| Formula | Space group | Method | Result |
|---|---|---|---|
| Li2CeBr6 | P-31m, no. 162 | r2SCAN+rVV10 | single-axis rms displacement u_rms (Li, 298 K) 0.202 Å; single-axis rms displacement u_rms (Ce, 298 K) 0.133 Å; single-axis rms displacement u_rms (Br, 298 K) 0.155 Å |
| Cs2UBr6 | Fm-3m, no. 225 | r2SCAN+U | single-axis rms displacement u_rms (Cs, 298 K) 0.218 Å; single-axis rms displacement u_rms (U, 298 K) 0.156 Å; single-axis rms displacement u_rms (Br, 298 K) 0.218 Å |
| MgZnS2 | P3m1, no. 156 | r²SCAN | single-axis rms displacement u_rms (Mg, 298 K) 0.109 Å; single-axis rms displacement u_rms (Zn, 298 K) 0.109 Å; single-axis rms displacement u_rms (S, 298 K) 0.099 Å |
| NdBr3 | Cmcm, no. 63 | r2SCAN+rVV10 | single-axis rms displacement u_rms (Nd, 298 K) 0.109 Å; single-axis rms displacement u_rms (Br, 298 K) 0.118 Å |
| Ni3O4 | Cmmm | r2SCAN+U | single-axis rms displacement u_rms (Ni, 298 K) 0.059 Å; single-axis rms displacement u_rms (O, 298 K) 0.066 Å |
| Sr2CuRhO5 | Cmc21, no. 36 | r²SCAN | single-axis rms displacement u_rms (Sr, 298 K) 0.082 Å; single-axis rms displacement u_rms (Cu, 298 K) 0.107 Å; single-axis rms displacement u_rms (Rh, 298 K) 0.067 Å; single-axis rms displacement u_rms (O, 298 K) 0.090 Å |
| BaY2O4 | Fd-3m, no. 227 | r²SCAN | single-axis rms displacement u_rms (Ba, 298 K) 0.086 Å; single-axis rms displacement u_rms (Y, 298 K) 0.074 Å; single-axis rms displacement u_rms (O, 298 K) 0.089 Å |
| Ba2Cr3As2O2 | I4/mmm, no. 139 | r²SCAN | single-axis rms displacement u_rms (Ba, 298 K) 0.083 Å; single-axis rms displacement u_rms (Cr, 298 K) 0.089 Å; single-axis rms displacement u_rms (As, 298 K) 0.092 Å; single-axis rms displacement u_rms (O, 298 K) 0.090 Å |
| C15 Laves phase BaPd2 | - | r²SCAN | single-axis rms displacement u_rms (Ba, 298 K) 0.109 Å; single-axis rms displacement u_rms (Pd, 298 K) 0.098 Å |
| Ca2TiO4 | Fddd | r²SCAN | single-axis rms displacement u_rms (Ca, 298 K) 0.086 Å; single-axis rms displacement u_rms (Ti, 298 K) 0.074 Å; single-axis rms displacement u_rms (O, 298 K) 0.097 Å |
| Sr4OI6 | P63mc | r2SCAN+rVV10 | single-axis rms displacement u_rms (Sr, 298 K) 0.128 Å; single-axis rms displacement u_rms (O, 298 K) 0.111 Å; single-axis rms displacement u_rms (I, 298 K) 0.133 Å |
| Cu2NiO3 | Pmmn, no. 59 | r2SCAN+U | single-axis rms displacement u_rms (Cu, 298 K) 0.077 Å; single-axis rms displacement u_rms (Ni, 298 K) 0.070 Å; single-axis rms displacement u_rms (O, 298 K) 0.079 Å |
| Ba2ZrF8 | Pnma, no. 62 | r²SCAN | single-axis rms displacement u_rms (Ba, 298 K) 0.096 Å; single-axis rms displacement u_rms (Zr, 298 K) 0.080 Å; single-axis rms displacement u_rms (F, 298 K) 0.120 Å |
| Sc3SnS6 | R-3, no. 148 | r²SCAN | single-axis rms displacement u_rms (Sc, 298 K) 0.091 Å; single-axis rms displacement u_rms (Sn, 298 K) 0.096 Å; single-axis rms displacement u_rms (S, 298 K) 0.096 Å |
| Ba4OF6 | P63mc | r²SCAN | single-axis rms displacement u_rms (Ba, 298 K) 0.133 Å; single-axis rms displacement u_rms (O, 298 K) 0.125 Å; single-axis rms displacement u_rms (F, 298 K) 0.169 Å |
| Cr2O3 | R-3c | r2SCAN+U | single-axis rms displacement u_rms (Cr, 298 K) 0.052 Å; single-axis rms displacement u_rms (O, 298 K) 0.062 Å |
| Na2Pr4O2Cl9 | P21/m, no. 11 | r²SCAN | single-axis rms displacement u_rms (Na, 298 K) 0.168 Å; single-axis rms displacement u_rms (Pr, 298 K) 0.103 Å; single-axis rms displacement u_rms (O, 298 K) 0.098 Å; single-axis rms displacement u_rms (Cl, 298 K) 0.143 Å |
| Na2LiGaAs2 | Cmce, no. 64 | r²SCAN | single-axis rms displacement u_rms (Na, 298 K) 0.146 Å; single-axis rms displacement u_rms (Li, 298 K) 0.126 Å; single-axis rms displacement u_rms (Ga, 298 K) 0.097 Å; single-axis rms displacement u_rms (As, 298 K) 0.098 Å |
| Fe2VAl | Fm-3m | r²SCAN | single-axis rms displacement u_rms (Fe, 298 K) 0.051 Å; single-axis rms displacement u_rms (V, 298 K) 0.053 Å; single-axis rms displacement u_rms (Al, 298 K) 0.057 Å |
| SrCa2Te3 | Immm, no. 71 | r2SCAN+rVV10 | single-axis rms displacement u_rms (Sr, 298 K) 0.106 Å; single-axis rms displacement u_rms (Ca, 298 K) 0.112 Å; single-axis rms displacement u_rms (Te, 298 K) 0.103 Å |
| KNdS2 | R-3m | r2SCAN+rVV10 | single-axis rms displacement u_rms (K, 298 K) 0.122 Å; single-axis rms displacement u_rms (Nd, 298 K) 0.088 Å; single-axis rms displacement u_rms (S, 298 K) 0.095 Å |
| Li3UO4 | I4/mmm | r2SCAN+U | single-axis rms displacement u_rms (Li, 298 K) 0.144 Å; single-axis rms displacement u_rms (U, 298 K) 0.062 Å; single-axis rms displacement u_rms (O, 298 K) 0.095 Å |
| Ca6MnO8 | Fm-3m | r2SCAN+U | single-axis rms displacement u_rms (Ca, 298 K) 0.072 Å; single-axis rms displacement u_rms (Mn, 298 K) 0.056 Å; single-axis rms displacement u_rms (O, 298 K) 0.073 Å |
| CaAgAs | Pnma, no. 62 | r²SCAN | single-axis rms displacement u_rms (Ca, 298 K) 0.095 Å; single-axis rms displacement u_rms (Ag, 298 K) 0.120 Å; single-axis rms displacement u_rms (As, 298 K) 0.088 Å |
| AgIn5Te8 | P-42m, no. 111 | r2SCAN+rVV10 | single-axis rms displacement u_rms (Ag, 298 K) 0.181 Å; single-axis rms displacement u_rms (In, 298 K) 0.133 Å; single-axis rms displacement u_rms (Te, 298 K) 0.131 Å |
| scheelite-type KReO4 | - | r²SCAN | single-axis rms displacement u_rms (K, 298 K) 0.140 Å; single-axis rms displacement u_rms (Re, 298 K) 0.119 Å; single-axis rms displacement u_rms (O, 298 K) 0.150 Å |
| Zn5Se4S | R3m, no. 160 | r²SCAN | single-axis rms displacement u_rms (Zn, 298 K) 0.111 Å; single-axis rms displacement u_rms (Se, 298 K) 0.096 Å; single-axis rms displacement u_rms (S, 298 K) 0.093 Å |
| BaGdCuSe3 | Cmcm | r2SCAN+rVV10 | single-axis rms displacement u_rms (Ba, 298 K) 0.110 Å; single-axis rms displacement u_rms (Gd, 298 K) 0.089 Å; single-axis rms displacement u_rms (Cu, 298 K) 0.122 Å; single-axis rms displacement u_rms (Se, 298 K) 0.093 Å |
| KO3 | I4/mcm, no. 140 | r²SCAN | single-axis rms displacement u_rms (K, 298 K) 0.159 Å; single-axis rms displacement u_rms (O, 298 K) 0.188 Å |
| Cu2MgO4 | I41/a, no. 88 | r²SCAN | single-axis rms displacement u_rms (Cu, 298 K) 0.062 Å; single-axis rms displacement u_rms (Mg, 298 K) 0.096 Å; single-axis rms displacement u_rms (O, 298 K) 0.076 Å |
| FeSi | Pm-3m, no. 221 | r²SCAN | single-axis rms displacement u_rms (Fe, 298 K) 0.051 Å; single-axis rms displacement u_rms (Si, 298 K) 0.057 Å |
| Mg2CdTeSe2 | Cmc21 | r2SCAN+rVV10 | single-axis rms displacement u_rms (Mg, 298 K) 0.132 Å; single-axis rms displacement u_rms (Cd, 298 K) 0.145 Å; single-axis rms displacement u_rms (Te, 298 K) 0.126 Å; single-axis rms displacement u_rms (Se, 298 K) 0.121 Å |